Calculations on an O atom (bonded to 4 Zn; 2.61 Å from the defect) at an O vacancy holding two H (charge +2; as one H on metal and a hydroxyl; the missing O was bonded to 1 In and 3 Zn; nearest metals Zn at 1.9 Å, Zn at 2.0 Å, In at 2.2 Å, Zn at 2.2 Å and Zn at 2.8 Å) in amorphous In-Zn mixed oxide with a molar In-to-Zn ratio of 1:2 with HSE06 on r2SCAN geometries (remark: such values missed their lab check; a learned potential made the glass) yield a C_Q(¹⁷O) of -2.62 MHz. Calculations on O diffusion toward the bulk at the N-terminated (10-11) face of ε-phase TaN (O coverage 1.2 × 10¹⁴ cm⁻², on-surface → subsurface (to 2.15 Å depth), lowest-energy site for each) with r2SCAN+rVV10 on rescaled rev-vdW-DF2 geometries (remark: not checked against measurements) yield an E$_{a}$ (overall, without ZPE) of 2.67 eV. With ωB97M-V/SMD//B3LYP-D4, we obtain for the aqueous reaction HOOCCOOH + Zr(OH)3(OZr(OH)3) → Zr(OH)3(OC(O)(C(O)(OH))) + Zr(OH)4 (un-ionized molecules at 1 M in pure water, without explicit solvation) (remark: checked against only a few measurements) a reaction Gibbs energy Δ$_{r}$G at 25 °C of -3.6 kJ mol⁻¹ and an electronic energy change of the reaction of 9.2 kJ mol⁻¹. Calculations on an O atom (of a hydroxyl; neighbours Ga at 1.88 Å (which has 5 O), In at 2.59 Å (6 O); H at 0.968 Å; 0.97 Å from the defect) at interstitial H (charge +1; as a hydroxyl; nearest metals Ga at 2.4 Å, Zn at 2.6 Å, In at 3.0 Å, Ga at 3.1 Å and Zn at 3.3 Å) in amorphous In-Ga-Zn oxide (In:Ga:Zn = 1:3:2) with LAK with a full core hole on r2SCAN geometries (remark: such values missed their lab check; a learned potential made the glass) yield an E$_{onset}$(with defect) − E$_{onset}$(without defect) for the same atom's O K-edge absorption of 1.25 eV and a shift in the center of gravity of the O K-edge absorption relative to the same atom without the defect of 0.66 eV. With HSE06 ΔSCF on r2SCAN+rVV10 geometries, we obtain for a Cl atom (bonded to Zr, and to Al of the surface; one of 2 alike) of intact adsorbed ZrCl4 on bare a-Al$_{2}$O$_{3}$ surface (surface coverage 0.90 nm⁻²) (remark: not checked against measurements; one small patch, and a learned potential made the glass; at best metastable, as a reacted form is lower) a Cl 2p3/2 core-electron binding energy shift (ΔCEBE) relative to Cl bound to Zr in an isolated ZrCl$_{4}$ molecule of -0.63 eV. Calculations on an O atom (neighbours Zn at 2.01 Å (which has 4 O), Zn at 2.01 Å (5 O), In at 2.09 Å (5 O), Zn at 2.10 Å (4 O)) in amorphous In-Zn mixed oxide with a molar In-to-Zn ratio of 1:3 (quenched, defect-free, sample ID 6) with HSE06 ΔSCF on r2SCAN geometries (remark: not checked against measurements; a learned potential made the glass) yield an O 1s BE shift vs. mean O BE of the defect-free film of 0.07 eV. With ωB97X-D3(BJ), we obtain for the exchange reaction BBr$_{3}$(g) + SiH$_{2}$I$_{2}$(g) → BBr$_{2}$I(g) + SiH$_{2}$BrI(g) an activation entropy at 298 K and 1 bar relative to the separated reactants on the singlet surface of -177.2 J/(mol K) and a zero-point vibrational energy contribution to the enthalpy of activation from separated reactants along the singlet path of 1.7 kJ mol⁻¹. Calculations on an intermediate of the gas-phase reaction RuCp2 + Si(OH)(OSiH3)3 → RuCp(OH) + Si(OSiH3)3(cyclo[CHCHCHCHCH]) (singlet, with both the old and the new bonds; second reactant: a molecular model of a lone silanol; surface modeled: silica) with r2SCAN-D4//ωB97X-D3(BJ) (remark: not checked against measurements) yield an enthalpy at 298 K with respect to the infinitely separated reactants of 179.9 kJ mol⁻¹. With r2SCAN+rVV10, we obtain for Y/graphene (single adatom) (remark: this method missed its lab check on metal adatoms) an adatom adsorption energy, E$_{ads}$ = E(slab+atom) − E(slab) − E(atom) of -1.730 eV. With r2SCAN+rVV10, we obtain for polar orthorhombic (Pca21) Hf0.5Zr0.5O2 with Ta on 12.5% of the cation sites and N on 6.25% of the anion sites (stress-free, one quasi-random Hf14Zr14Ta4O60N4 cell, single domain, axis 1 the long one and 3 along the polarization as counted from fluorite) (remark: not checked against measurements) an elastic constant C$_{11}$ of 397 GPa, an elastic constant C$_{22}$ of 414 GPa, an elastic constant C$_{33}$ of 410 GPa, an elastic constant C$_{23}$ of 138 GPa, an elastic constant C$_{13}$ of 117 GPa and an elastic constant C$_{12}$ of 150 GPa. Calculations on C on N's site next to Mg on B's site in h-BN [P63/mmc] (at the measured lattice, charge 0) with DFT (r2SCAN) yield a mean Bader charge per atom for 2 N atoms lying 1.9 Å from the defect center of -2.10 e, a Q_B (Bader, single atom at r = 2.1 Å from the defect centre) of 2.12 e, a Q_B (Bader, single atom at r = 2.2 Å from the defect centre) of 2.13 e, a mean Bader charge per atom for 2 B atoms lying 2.7 Å from the defect center of 2.22 e, a mean Bader charge per atom for 2 N atoms lying 2.8 Å from the defect center of -2.22 e and a mean Bader charge per atom for 2 B atoms lying 3.0 Å from the defect center of 2.21 e. With r2SCAN-D4/SMD//B3LYP-D4, we obtain for F⁻-induced Si-N bond rupture with NH$_{4}$⁺ present in the Si(CH$_{2}$SiH$_{3}$)(OH)$_{2}$-NHSiH$_{3}$ cluster model of SiCN in aqueous media (associative route in 1 M pre-associated etchant with 3 extra explicit solvent waters) (remark: this method missed its lab check) a relative free energy of the product complex (PC) at 25 °C, with the sum of the isolated reactants set to zero of -16.1 kJ mol⁻¹.